Computed values

Within scalar-relativistic MP2, an isolated neutral C–Zn atom pair (lowest potential curve found, separated-atom asymptote set to zero) (remark: not checked against measurements) is found to have an energy relative to the separated atoms at R = 0.4 Å of 736.0 eV, an energy relative to the separated atoms at R = 0.45 Å of 529.4 eV, an energy relative to the separated atoms at R = 0.5 Å of 377.9 eV, an energy relative to the separated atoms at R = 0.6 Å of 200.9 eV, an energy relative to the separated atoms at R = 0.7 Å of 114.5 eV and an energy relative to the separated atoms at R = 0.8 Å of 68.99 eV. Within optB86b-vdW, an Ab Bc-stacked BN bilayer at 0° twist (with -4% biaxial strain applied, stacking notation starts at the bottom, capitals mark anions) (remark: not checked against measurements) is found to have an electrostatic potential offset between vacuum plateaus (top minus bottom) of 114.5 mV, an interlayer shear mode of rigid layers of 33.8 cm^-1, an interlayer breathing mode of rigid layers of 88.2 cm^-1 and a ⟨φ⟩_top − ⟨φ⟩_bottom (layer averages of the electrostatic potential at the atoms) of 111.2 mV. Within transition-state theory on r²SCAN+rVV10, the reaction O-[C5H13O2Si]* + MoO2Cl2 → O-MoOCl2(O[C5H13O2Si])* at a full inhibitor layer of trimethoxy(propyl)silane (bound by Si(nPr)(OMe)3 + H* → SiC5H13O2* + CH4O; 2.0 per nm²) on a-TiO₂ with an OH site density of 4.1 sites/nm² (in-plane cell area 1.46 nm², pressure of the gas 10 Pa) (remark: not checked against measurements; an unconfirmed saddle; one patch of a glass that a learned potential made; with estimated vibrations) is found to have a log10 of the first-order pre-exponential factor for reaction of the adsorbed species in s⁻¹ at 400 °C of 13.2 and a base-10 logarithm of the unimolecular rate constant from the adsorbed state in s⁻¹ at 400 °C of -1.3. A substitutional Cl dopant in C (Fd3̄m, No. 227) (charge +2, spin 1/2, about C3v symmetry, nucleus: C with 4 C at 1.48 to 1.55 Å, 1.48 Å from the atom with the most spin, mean of 3 alike) was studied in DD-PBE0 on HSE06 geometries, where its ¹³C isotropic hyperfine parameter a_iso equals -18.9 MHz, its ¹³C anisotropic hyperfine parameter b (A∥ = a + 2b) equals 0.97 MHz and its spin-up minus spin-down electron count in the atom's Voronoi cell equals -0.003 electrons. Within TASK, a Si dangling bond (backed by three Si) near the interface of HfO2/nitrided SiO2 on Si(001) (0.5 Å inside the Si from interface 4, where its bottom (001) surface meets SiO₂) (remark: one site in one model; shallow levels aren't counted) is found to have a thermodynamically stable charge state with the Fermi level at the Si valence band maximum of 0.00 e and a defect charge state with the Fermi level at the Si conduction band edge of -1 e. Within DFT-HSE06, complex of one oxygen vacancy and 2 hydrogen atoms near the a-HfO₂/a-InGaZnO₄ interface (2.4 Å into the a-InGaZnO₄ from interface 1) (remark: one site in one model; one charge is only metastable; the glass itself may hold the carrier; includes a wider rearrangement of the stack; this method missed its lab check) is found to have a thermodynamic charge-state transition energy (+2/+1) measured from the valence band top of amorphous InGaZnO₄ of 3.18 eV, a thermodynamic charge-state transition energy (+2/0) measured from the valence band top of amorphous InGaZnO₄ of 3.13 eV and a thermodynamic charge-state transition energy (+1/0) measured from the valence band top of amorphous InGaZnO₄ of 3.08 eV. Brittle cleavage along a (111) sheet of Zn solutes occupying Si lattice sites in Si (Fd3̄m, No. 227) (zinc sheet concentration 1.95/nm², equivalent to 1 in every 4 primitive planar cells, neutral supercell, split at an interlayer distance of 2.36 Å) was studied in DFT-r2SCAN (remark: on a k-mesh that may miss the band edges), where its computed energy gap E_g with the separation across the cleavage plane rigidly increased by 2.2 Å equals 0.00 eV. Within r²SCAN + Landauer transport, Zn at the Σ3 [11̄0] symmetric tilt grain boundary with (111) boundary plane in bcc Mo (occupying Mo lattice sites, 2.91 solutes per nm²) (remark: this method missed its lab check on pure metals' clean boundaries; may not be converged) is found to have a segregation-induced change in GB specific resistance of 0.074 fΩ m², an area-normalized resistance of 0.860 fΩ m², a mean electron reflectance of 51.0 % and an area-normalised Landauer conductance, G/A of 0.5929 ×10¹⁵ S/m². A Zn atom (bonded to 4 O; 3.55 Å from the defect) at an O vacancy (charge 0; the missing O was bonded to 1 Ga and 3 Zn; nearest metals Zn at 1.3 Å, Zn at 1.6 Å, Zn at 1.8 Å, Ga at 2.3 Å and Zn at 3.3 Å) in amorphous Ga-Zn mixed oxide with a molar Ga-to-Zn ratio of 1:5 was studied in LAK on r²SCAN geometries (remark: such values missed their lab check; a learned potential made the glass), where its C_Q(⁶⁷Zn) equals 19.1 MHz. Within r²SCAN+rVV10, the reaction 1/2 F2(g) → F(surface) on F-covered InP(110) at a coverage of 16.3 F atoms/nm², starting from the clean surface (1.47 nm² surface cell) (remark: this method missed its lab check on metals; a rebuilt layer, which a real surface needn't reach) is found to have a coverage-averaged reaction energy, 0 → this coverage of -3.50 eV and an average reaction energy from 12.2 per nm² to this coverage of -3.37 eV. Cr at the Ga position in GaAl₇N₈ (Cm, No. 8) (ordered alloy, at the chemical-potential limit that minimizes the defect formation energy, μ_Cr = -0.46 eV and μ_Ga = -0.01 eV referenced to the elements) was studied in r²SCAN with HSE06 band edges (remark: not checked against measurements), where its E_form at the VBM (q = +2) equals -1.60 eV, its E_form at the VBM (q = +1) equals -1.05 eV, its E_form at the VBM (q = 0) equals 1.77 eV, its E_form at the VBM (q = -1) equals 5.63 eV, its E_form at the VBM (q = -2) equals 10.68 eV and its defect formation energy with E_F halfway between the VBM and CBM equals 1.56 eV. Within DFT-r2SCAN, an O atom (bonded to 4 In; 3.79 Å from the defect) at an O vacancy holding one H (charge +1; as H on metal; the missing O was bonded to 3 In; nearest metals In at 2.0 Å, In at 2.3 Å, In at 2.4 Å, In at 3.1 Å and In at 3.6 Å) in a-InGaZnO (In:Ga:Zn = 10:1:1) (remark: not checked against measurements; a learned potential made the glass; without the cell's charged background, about 0.2 eV higher per unit of positive charge; with the core hole its sign may differ) is found to have an initial-state contribution to the O 1s binding energy shift from the average over O atoms in the defect-free film of 0.08 eV and an O 1s binding energy shift in the initial-state approximation, relative to the same atom without the defect of 0.03 eV.